Calculated properties

When K<sub>3</sub>Ta<sub>3</sub>O<sub>6</sub>(BO<sub>3</sub>)<sub>2</sub> (space group P-62m, No. 189) is calculated with r²SCAN, the longitudinal piezoelectric e constant maximised over direction is 0.36 C m⁻², the maximum longitudinal piezoelectric strain coefficient is 1.7 pC/N, the max. piezo charge constant d (shear mode) is 3.5 pC/N, the hydrostatic piezoelectric strain coefficient (magnitude) is 0.0 pC/N, the maximum longitudinal piezoelectric voltage coefficient is 9.6 mV m/N and the maximum thickness-mode electromechanical coupling coefficient k_t² is 0.2 %. We ran r2SCAN+U and HSE06 on CoTiV4O12 (space group C2) and found that its longitudinal piezoelectric e constant maximised over direction is 0.76 C m⁻², its maximum longitudinal piezoelectric strain coefficient is 8.4 pC/N, its max. piezo charge constant d (shear mode) is 24.8 pC/N, its maximum longitudinal piezoelectric voltage coefficient is 41.6 mV m/N, its maximum thickness-mode electromechanical coupling coefficient k_t² is 1.6 % and its max. thickness-shear k² is 2.5 %. When InAlSe<sub>3</sub> (space group Cmc2<sub>1</sub>, No. 36) is calculated with r2SCAN+rVV10 and r2SCAN, the longitudinal piezoelectric e constant maximised over direction is 0.28 C m⁻², the hydrostatic piezoelectric strain coefficient (magnitude) is 1.3 pC/N, the maximum thickness-mode electromechanical coupling coefficient k_t² is 0.6 %, the maximum e<sub>31</sub>,f of a clamped film is 0.17 C m⁻² and the maximum thin-film energy harvesting figure of merit is 0.31 GPa. When Cr4SiSe8 (space group F-43m) is calculated with r2SCAN and PBEsol+U, the longitudinal piezoelectric e constant maximised over direction is 0.14 C m⁻², the maximum longitudinal piezoelectric strain coefficient is 2.2 pC/N, the max. piezo charge constant d (shear mode) is 3.8 pC/N, the hydrostatic piezoelectric strain coefficient (magnitude) is 0.0 pC/N, the maximum longitudinal piezoelectric voltage coefficient is 16.0 mV m/N and the maximum thickness-mode electromechanical coupling coefficient k_t² is 0.2 %. We ran r²SCAN on HgBeSe2 (space group P-4m2) and found that its longitudinal piezoelectric e constant maximised over direction is 0.32 C m⁻², its maximum longitudinal piezoelectric strain coefficient is 5.0 pC/N, its hydrostatic piezoelectric strain coefficient (magnitude) is 0.0 pC/N, its maximum longitudinal piezoelectric voltage coefficient is 32.5 mV m/N, its maximum thickness-mode electromechanical coupling coefficient k_t² is 0.6 % and its maximum e<sub>31</sub>,f of a clamped film is 0.41 C m⁻². We ran r2SCAN+rVV10 and r2SCAN on BaGe<sub>2</sub>As<sub>2</sub> (space group P4<sub>2</sub>mc, No. 105) and found that its longitudinal piezoelectric e constant maximised over direction is 0.03 C m⁻², its maximum longitudinal piezoelectric strain coefficient is 0.3 pC/N, its max. piezo charge constant d (shear mode) is 1.2 pC/N, its hydrostatic piezoelectric strain coefficient (magnitude) is 0.7 pC/N, its maximum longitudinal piezoelectric voltage coefficient is 1.9 mV m/N and its maximum thickness-mode electromechanical coupling coefficient k_t² is 0.0 %. When defect chalcopyrite mercury gallium sulfide (space group I-4, No. 82) is calculated with r²SCAN, the longitudinal piezoelectric e constant maximised over direction is 0.39 C m⁻², the maximum longitudinal piezoelectric strain coefficient is 6.5 pC/N, the max. piezo charge constant d (shear mode) is 12.0 pC/N, the hydrostatic piezoelectric strain coefficient (magnitude) is 0.0 pC/N, the maximum longitudinal piezoelectric voltage coefficient is 63.1 mV m/N and the maximum thickness-mode electromechanical coupling coefficient k_t² is 1.8 %. We ran r²SCAN on kappa-Ga2O3 (space group Pna21) and found that its longitudinal piezoelectric e constant maximised over direction is 0.95 C m⁻², its maximum longitudinal piezoelectric strain coefficient is 7.1 pC/N, its max. piezo charge constant d (shear mode) is 15.3 pC/N, its hydrostatic piezoelectric strain coefficient (magnitude) is 1.1 pC/N, its maximum longitudinal piezoelectric voltage coefficient is 42.5 mV m/N and its maximum thickness-mode electromechanical coupling coefficient k_t² is 2.0 %. We ran r2SCAN+U on CoAl<sub>3</sub>O<sub>6</sub> (space group R3, No. 146) and found that its longitudinal piezoelectric e constant maximised over direction is 0.35 C m⁻², its maximum longitudinal piezoelectric strain coefficient is 0.9 pC/N, its max. piezo charge constant d (shear mode) is 1.6 pC/N, its hydrostatic piezoelectric strain coefficient (magnitude) is 0.5 pC/N, its maximum longitudinal piezoelectric voltage coefficient is 11.0 mV m/N and its maximum thickness-mode electromechanical coupling coefficient k_t² is 0.3 %. We ran r²SCAN on LaMgCuP2 (space group P3m1) and found that its longitudinal piezoelectric e constant maximised over direction is 1.06 C m⁻², its maximum longitudinal piezoelectric strain coefficient is 11.1 pC/N, its max. piezo charge constant d (shear mode) is 16.4 pC/N, its hydrostatic piezoelectric strain coefficient (magnitude) is 3.0 pC/N, its maximum longitudinal piezoelectric voltage coefficient is 54.5 mV m/N and its maximum thickness-mode electromechanical coupling coefficient k_t² is 4.3 %. When Sr<sub>2</sub>MgBiSb (space group Cmc2<sub>1</sub>, No. 36) is calculated with r2SCAN+rVV10 and r2SCAN, the longitudinal piezoelectric e constant maximised over direction is 0.46 C m⁻², the maximum longitudinal piezoelectric strain coefficient is 20.9 pC/N, the max. piezo charge constant d (shear mode) is 30.7 pC/N, the hydrostatic piezoelectric strain coefficient (magnitude) is 5.5 pC/N, the maximum longitudinal piezoelectric voltage coefficient is 141 mV m/N and the maximum thickness-mode electromechanical coupling coefficient k_t² is 4.0 %. When CdGeN2 (space group I-42d) is calculated with r²SCAN, the longitudinal piezoelectric e constant maximised over direction is 0.65 C m⁻², the maximum longitudinal piezoelectric strain coefficient is 3.1 pC/N, the max. piezo charge constant d (shear mode) is 5.5 pC/N, the hydrostatic piezoelectric strain coefficient (magnitude) is 0.0 pC/N, the maximum longitudinal piezoelectric voltage coefficient is 29.2 mV m/N and the maximum thickness-mode electromechanical coupling coefficient k_t² is 1.3 %. When Cu2CdSiTe2S2 (space group Fmm2) is calculated with r²SCAN, the longitudinal piezoelectric e constant maximised over direction is 0.25 C m⁻², the maximum longitudinal piezoelectric strain coefficient is 4.4 pC/N, the max. piezo charge constant d (shear mode) is 6.5 pC/N, the hydrostatic piezoelectric strain coefficient (magnitude) is 1.6 pC/N, the maximum longitudinal piezoelectric voltage coefficient is 45.2 mV m/N and the maximum thickness-mode electromechanical coupling coefficient k_t² is 0.6 %. When Ag<sub>2</sub>HgGeTeS<sub>3</sub> (space group Cm, No. 8) is calculated with r2SCAN+rVV10 and r2SCAN, the longitudinal piezoelectric e constant maximised over direction is 0.45 C m⁻², the maximum longitudinal piezoelectric strain coefficient is 10.6 pC/N, the max. piezo charge constant d (shear mode) is 25.8 pC/N, the hydrostatic piezoelectric strain coefficient (magnitude) is 5.1 pC/N, the maximum longitudinal piezoelectric voltage coefficient is 81.4 mV m/N and the maximum thickness-mode electromechanical coupling coefficient k_t² is 1.9 %. We ran r2SCAN+rVV10 and r2SCAN on Rb<sub>2</sub>S<sub>3</sub> (dirubidium trisulfide) (space group Cmc2<sub>1</sub>, No. 36) and found that its longitudinal piezoelectric e constant maximised over direction is 0.06 C m⁻², its maximum longitudinal piezoelectric strain coefficient is 4.4 pC/N, its max. piezo charge constant d (shear mode) is 13.7 pC/N, its hydrostatic piezoelectric strain coefficient (magnitude) is 0.8 pC/N, its maximum longitudinal piezoelectric voltage coefficient is 87.6 mV m/N and its maximum thickness-mode electromechanical coupling coefficient k_t² is 0.2 %. When ordered Hg<sub>0.5</sub>Zn<sub>0.5</sub>Te (space group Pmn2<sub>1</sub>, No. 31) is calculated with r2SCAN+rVV10 and r2SCAN, the longitudinal piezoelectric e constant maximised over direction is 0.09 C m⁻², the maximum longitudinal piezoelectric strain coefficient is 2.4 pC/N, the max. piezo charge constant d (shear mode) is 3.8 pC/N, the hydrostatic piezoelectric strain coefficient (magnitude) is 0.2 pC/N, the maximum longitudinal piezoelectric voltage coefficient is 18.0 mV m/N and the maximum thickness-mode electromechanical coupling coefficient k_t² is 0.1 %.